DFT results

compound  system  method  remark  result
Si(100)-(2×1), with one H on each dimer atom, carrying the product of Si-H* + Ru(dmpd)2 → Si-Ru(dmpd)* + Hdmpd (with further changes of bonds)  reaction RuH(dmpd)* + H2 → RuH2* + Hdmpd, lateral cell area 1.18 nm², under 10 Pa of gas  transition-state theory on rev-vdW-DF2//r2SCAN+rVV10  not checked against measurements; a higher saddle may lie on the way; includes a rearrangement of the surface; other bonds change too; the precursor's own reaction is doubtful; the product can fall back, so it assumes a further step that takes 1 s  log10 of the net rate per site in s⁻¹, ignoring competing reactions (150 °C) -12.0; log10 of the net rate per site in s⁻¹, ignoring competing reactions (250 °C) -8.1; log10 of the net rate per site in s⁻¹, ignoring competing reactions (350 °C) -5.4; log10 of the net rate per site in s⁻¹, ignoring competing reactions (450 °C) -3.5
clean W(110) surface  tris(methylcyclopentadienyl)yttrium adsorbed on a full inhibitor layer of (dimethylamino)trimethylsilane (bound by SiMe3(NMe2) → SiC5H14N* + ½ H2; 2.0 per nm²), less one molecule per cell,, slab cell with a surface area of 1.48 nm²  optB88-vdW//r2SCAN+rVV10  not checked against measurements  molecular adsorption energy (negative if bound) -2.29 eV
a-SiO$_2$ with 4.1 F/nm²  reaction MoOCl4 → MoOCl4* (with its Mo=O added across a bond of the surface's Si, which opens), lateral cell area 1.45 nm², under 10 Pa of gas  transition-state theory on r2SCAN+rVV10  this method missed its lab check on sticking probabilities; a higher saddle may lie on the way; one patch of a glass that a learned potential made; the product can fall back, so it assumes a further step that takes 1 s; the slab has a lower form; with estimated vibrations  log10 of the net rate per site in s⁻¹, ignoring competing reactions (150 °C) -14.0; log10 of the net rate per site in s⁻¹, ignoring competing reactions (250 °C) -14.0; log10 of the net rate per site in s⁻¹, ignoring competing reactions (350 °C) -14.0; log10 of the net rate per site in s⁻¹, ignoring competing reactions (450 °C) -14.0
pristine (100) surface of TiN  Mo(CO)6 adsorbed on a full inhibitor layer of CF3COOH (bound by CF3COOH → C2O2F3* + ½ H2; 5.6 per nm²), less one molecule per cell,, slab cell with a surface area of 1.78 nm²  optB88-vdW//r2SCAN+rVV10  not checked against measurements  molecular adsorption energy (negative if bound) -0.88 eV
native oxide of molybdenum, modeled as amorphous MoO$_3$ with 4.1 OH per nm²  reaction O-H* + Ru(EtCp)2 → O-Ru(EtCp)* + EtCpH (Ru(EtCp)2 = bis(ethylcyclopentadienyl)ruthenium) at a full inhibitor layer of 3-hexyne (bound by hexyne + H* → C6H11*; 2.7 per nm²), less one molecule per cell,, lateral cell area 1.46 nm², under 10 Pa of gas  transition-state theory on optB88-vdW//r2SCAN+rVV10  not checked against measurements; an unconfirmed saddle; one patch of a glass that a learned potential made; the separated products may be too high; with estimated vibrations  log10 of the net rate per site in s⁻¹, ignoring competing reactions (150 °C) -11.7; log10 of the net rate per site in s⁻¹, ignoring competing reactions (250 °C) -9.7; log10 of the net rate per site in s⁻¹, ignoring competing reactions (350 °C) -8.3
hydroxylated monoclinic HfO2(-111), with 2.3 terminal OH and 2.3 bridging OH per nm²  full inhibitor layer of butanethiol (bound by BuSH + OH* → C4H9S* + H2O), 1.31 nm² cell, 3.8 molecules per nm²  r2SCAN+rVV10  the full layer is unfavourable at 200 °C and 100 Pa  diameter of the widest opening once the most weakly held molecule is removed 2.8 Å; fraction of the surface covered by the molecules' van der Waals spheres 0.94; diameter of the widest opening 2.1 Å; mean height of the molecules' top atoms above the surface 4.6 Å
clean Cu(111) surface  reaction [C6H5N]H* + Al(iBu)3 → [C6H5N]Al(iBu)2* + isobutane (Al(iBu)3 = triisobutylaluminium) at a full inhibitor layer of aniline (bound by aniline → C6H6N* + ½ H2; 5.4 per nm²), lateral cell area 1.48 nm², under 10 Pa of gas  transition-state theory on rev-vdW-DF2//r2SCAN+rVV10  not checked against measurements; a lower path may exist; from a constrained structure, not a true saddle; with estimated vibrations  log10 of the rate constant of the reaction from the adsorbed state in s⁻¹ (250 °C) -48.2
OH/4H-SiC(0001) (one OH on every first-layer Si)  (cyclopentadienyl)tris(dimethylamido)hafnium adsorbed, slab cell with a surface area of 0.98 nm²  transition-state theory on HSE06-D3(BJ)//r2SCAN+rVV10  not checked against measurements; on the hexagonally stacked one of this polytype's two terraces  Arrhenius activation energy of molecular desorption (250 °C) 0.68 eV; log10 of the rate constant of molecular desorption in s⁻¹ (150 °C) 10.9; log10 of the rate constant of molecular desorption in s⁻¹ (250 °C) 12.5
amorphous Ta2O5 with 4.7 OH per nm²  reaction C2H5O* + H2 → EtOH + H* at a full inhibitor layer of ethanol (bound by EtOH + OH* → C2H5O* + H2O; 4.7 per nm²), 1.27 nm² cell, gas at 10 Pa  transition-state theory on rev-vdW-DF2//r2SCAN+rVV10  r2SCAN+rVV10 missed its lab check on layers' densities and losses; a higher saddle may lie on the way; an unconfirmed saddle; one patch of a glass that a learned potential made; the loss may only thin the layer; the slab has a lower form; with estimated vibrations  log10 of the net rate per site in s⁻¹, ignoring competing reactions (150 °C) -14.7; log10 of the net rate per site in s⁻¹, ignoring competing reactions (250 °C) -10.6; log10 of the net rate per site in s⁻¹, ignoring competing reactions (350 °C) -7.9; log10 of the net rate per site in s⁻¹, ignoring competing reactions (450 °C) -6.2
clean Ru(0001) surface  reaction Si(OH)(OtBu)3 → Si(OH)(OtBu)2* + OtBu* (Si(OH)(OtBu)3 = tris(tert-butoxy)(hydroxy)silane) at a full inhibitor layer of aniline (bound by aniline → C6H6N* + ½ H2; 1.9 per nm²), lateral cell area 1.57 nm², under 10 Pa of gas  transition-state theory on r2SCAN+rVV10  not checked against measurements; from a constrained structure, not a true saddle; the final products' energy is unknown; the inhibitors move aside, over an unknown barrier; with estimated vibrations  log10 of the net rate per site in s⁻¹, ignoring competing reactions (150 °C) -35.4; log10 of the net rate per site in s⁻¹, ignoring competing reactions (250 °C) -27.9; log10 of the net rate per site in s⁻¹, ignoring competing reactions (350 °C) -24.1
bare TiSi$_2$(001) in the C54 phase  reaction MoO2Cl2 → MoO2Cl* + Cl* at a full inhibitor layer of bis(dimethylamino)dimethylsilane (bound by SiMe2(NMe2)2 → SiC4H12N* + C2H6N*; 1.3 per nm²), less one molecule per cell,, lateral cell area 1.57 nm², under 10 Pa of gas  transition-state theory on optB88-vdW//r2SCAN+rVV10  not checked against measurements; an upper limit; its electronic state is in doubt; other bonds change too; the slab has a lower form; with estimated vibrations  log10 of the net rate per site in s⁻¹, ignoring competing reactions (250 °C) 4.2; log10 of the net rate per site in s⁻¹, ignoring competing reactions (400 °C) 4.2; log10 of the net rate per site in s⁻¹, ignoring competing reactions (550 °C) 4.1
CpCo(CO)2-exposed amorphous Al$_2$O$_3$ (7.2 OH·nm⁻²) carrying O-Co(CO)$_2$* from reaction with O-H*, with CpH released  H2 adsorbed, slab cell with a surface area of 1.11 nm²  r2SCAN+rVV10  one patch of a glass that a learned potential made; the slab has a lower form  shortest distance from the molecule's H to the surface's Co 2.82 Å; net Bader charge of the adsorbed molecule -0.01 e
amorphous WO3 with 4.1 OH per nm² (a model of tungsten's native oxide), carrying the product of Mo(C6H6)2 → Mo(C6H6)* + C6H6  reaction Mo(C6H6)* + H2 → MoH(C6H6·H)*, 1.46 nm² cell  r2SCAN+rVV10  one patch of a glass that a learned potential made; the path runs on past a lower product; the precursor's own reaction is doubtful; the reference surface relaxed to a lower form; the surface rearranged as it relaxed  length of the new H-C bond in the product 1.09 Å; length of the new Mo-H bond in the product 1.72 Å
disordered RuO$_2$/Ru(0001) with 3.8 OH nm⁻², a stand-in for ruthenium's native oxide  bis(ethylcyclopentadienyl)ruthenium adsorbed on a full inhibitor layer of pyridine (bound by pyridine → pyridine*; 1.9 per nm²), less one molecule per cell,, slab cell with a surface area of 1.57 nm²  transition-state theory on optB88-vdW//r2SCAN+rVV10  not checked against measurements; its electronic state is in doubt; one patch of a glass that a learned potential made; with estimated vibrations  Arrhenius activation energy of molecular desorption (250 °C) 1.56 eV; log10 of the rate constant of molecular desorption in s⁻¹ (150 °C) -0.4; log10 of the rate constant of molecular desorption in s⁻¹ (250 °C) 3.2; log10 of the rate constant of molecular desorption in s⁻¹ (350 °C) 5.6
NH$_2$/NH-terminated amorphous Si$_3$N$_4$ (4.3 NH$_2$/nm², 4.3 NH/nm²)  tricarbonyl(trimethylenemethane)ruthenium adsorbed on a full inhibitor layer of pinacolborane (bound by HBpin + H* → BC6H12O2* + H2; 1.7 per nm²), slab cell with a surface area of 1.16 nm²  HSE06-D3(BJ)//r2SCAN+rVV10  not checked against measurements; one patch of a glass that a learned potential made; the slab has a lower form  molecular adsorption energy (negative if bound) -0.57 eV
hydroxylated wurtzite ZnO(0001), with 5.6 bridging OH per nm²  reaction C3H9OSi* + H* → C3H10OSi at a full inhibitor layer of (dimethylamino)trimethylsilane (bound by SiMe3(NMe2) + H* → SiC3H9* + C2H7N; 2.8 per nm²), 1.44 nm² cell  r2SCAN+rVV10  this method missed its lab check on layers' densities and losses; the polar slab has an unscreened field; the saddle may be that of another motion  activation barrier 1.57 eV
a-TiO$_2$ (4.1 OH nm⁻²) holding the O-Ru(C$_5$H$_5$)* left by the reaction of bis(cyclopentadienyl)ruthenium with O-H*, which releases cyclopentadiene  reaction Ru(C5H5)* + H2 → RuH(C5H5)* + H* (with that H on an atom that held the fragment), lateral cell area 1.46 nm², under 10 Pa of gas  transition-state theory on optB88-vdW//r2SCAN+rVV10  not checked against measurements; a lower path may exist; includes a rearrangement of the surface; one patch of a glass that a learned potential made  Arrhenius activation energy of the reaction from the adsorbed state (250 °C) 1.03 eV; log10 of the rate constant of the reaction from the adsorbed state in s⁻¹ (250 °C) 3.0; log10 of the forward rate per site in s⁻¹, ignoring the reverse reaction (250 °C) -5.1
Mo(110) with a (2×1) array of threefold-coordinated O adatoms at a coverage of 0.5 ML  reaction RuCp2 → C10H9Ru* + H* (by C-H scission, with the H going to the surface's O; RuCp2 = bis(cyclopentadienyl)ruthenium), lateral cell area 1.12 nm², under 10 Pa of gas  transition-state theory on optB88-vdW//r2SCAN+rVV10  r2SCAN+rVV10 missed its lab check on sticking probabilities; with estimated vibrations  log10 of the rate constant of the reaction from the adsorbed state in s⁻¹ (250 °C) 6.9
adsorbate-free (010) face of NiSi (Miller indices referred to the Pnma cell with b shortest)  bis(ethylcyclopentadienyl)ruthenium adsorbed on a full inhibitor layer of aniline (bound by aniline → C6H6N* + H*; 2.7 per nm²), less one molecule per cell,, slab cell with a surface area of 1.13 nm²  r2SCAN+rVV10  crowded by its periodic images; the slab has a lower form  shortest distance from the molecule's H to the surface's Ni 2.49 Å; height of the precursor's Ru above the undisturbed layer's top heavy atom -0.1 Å; net Bader charge of the adsorbed molecule -0.08 e